Simulation summary

ωB97M-V//ωB97X-D3(BJ) run on gaseous AsH2(SMe), name: (methanethiolato)arsine finished: contribution of arsenic 4p atomic orbitals to the molecular orbital holding the excess electron in the relaxed anion = 57 %, contribution of sulfur 3p atomic orbitals to the molecular orbital holding the excess electron in the relaxed anion = 36 %, added-electron orbital character not attributable to occupied free-atom shells (geometry-optimized anion) = 4 %, r_rms (added-electron orbital, anion at its optimized geometry) = 2.4 Å
ωB97M-V//ωB97X-D3(BJ) run on gaseous AsHPh, name: hydrido(phenyl)arsenic finished: contribution of arsenic 4p atomic orbitals to the molecular orbital holding the excess electron in the relaxed anion = 82 %, contribution of carbon 2p atomic orbitals to the molecular orbital holding the excess electron in the relaxed anion = 17 %, r_rms (added-electron orbital, anion at its optimized geometry) = 2.2 Å
ωB97M-V//ωB97X-D3(BJ) run on gaseous AsPhCl2, name: dichloro(phenyl)arsine finished: contribution of arsenic 4p atomic orbitals to the molecular orbital holding the excess electron in the relaxed anion = 73 %, contribution of chlorine 3p atomic orbitals to the molecular orbital holding the excess electron in the relaxed anion = 15 %, contribution of carbon 2p atomic orbitals to the molecular orbital holding the excess electron in the relaxed anion = 10 %, r_rms (added-electron orbital, anion at its optimized geometry) = 2.0 Å
ωB97M-V//ωB97X-D3(BJ) run on gaseous AsH2(SH), name: (sulfanyl)arsine finished: contribution of arsenic 4p atomic orbitals to the molecular orbital holding the excess electron in the relaxed anion = 59 %, contribution of sulfur 3p atomic orbitals to the molecular orbital holding the excess electron in the relaxed anion = 35 %, r_rms (added-electron orbital, anion at its optimized geometry) = 2.4 Å
ωB97M-V//ωB97X-D3(BJ) run on gaseous As(OEt)3, name: triethoxyarsine (remark: the ion is at best metastable) finished: contribution of arsenic 4p atomic orbitals to the molecular orbital holding the excess electron in the relaxed anion = 70 %, contribution of oxygen 2p atomic orbitals to the molecular orbital holding the excess electron in the relaxed anion = 25 %, r_rms (added-electron orbital, anion at its optimized geometry) = 1.8 Å
ωB97M-V//ωB97X-D3(BJ) run on gaseous As(NCO)3, name: tris(isocyanato)arsine finished: contribution of arsenic 4p atomic orbitals to the molecular orbital holding the excess electron in the relaxed anion = 73 %, contribution of nitrogen 2p atomic orbitals to the molecular orbital holding the excess electron in the relaxed anion = 11 %, contribution of oxygen 2p atomic orbitals to the molecular orbital holding the excess electron in the relaxed anion = 9 %, contribution of carbon 2p atomic orbitals to the molecular orbital holding the excess electron in the relaxed anion = 6 %, r_rms (added-electron orbital, anion at its optimized geometry) = 2.1 Å
ωB97M-V//ωB97X-D3(BJ) run on gaseous AsCl2(NEt2), name: dichloro(diethylamino)arsine finished: contribution of arsenic 4p atomic orbitals to the molecular orbital holding the excess electron in the relaxed anion = 69 %, contribution of nitrogen 2p atomic orbitals to the molecular orbital holding the excess electron in the relaxed anion = 14 %, contribution of chlorine 3p atomic orbitals to the molecular orbital holding the excess electron in the relaxed anion = 12 %, r_rms (added-electron orbital, anion at its optimized geometry) = 1.9 Å
ωB97M-V//ωB97X-D3(BJ) run on gaseous AsH2(CF3), name: (trifluoromethyl)arsine (remark: the ion is at best metastable) finished: contribution of arsenic 4p atomic orbitals to the molecular orbital holding the excess electron in the relaxed anion = 59 %, contribution of carbon 2s atomic orbitals to the molecular orbital holding the excess electron in the relaxed anion = 16 %, contribution of carbon 2p atomic orbitals to the molecular orbital holding the excess electron in the relaxed anion = 10 %, contribution of fluorine 2p atomic orbitals to the molecular orbital holding the excess electron in the relaxed anion = 6 %, added-electron orbital character not attributable to occupied free-atom shells (geometry-optimized anion) = 9 %, r_rms (added-electron orbital, anion at its optimized geometry) = 2.1 Å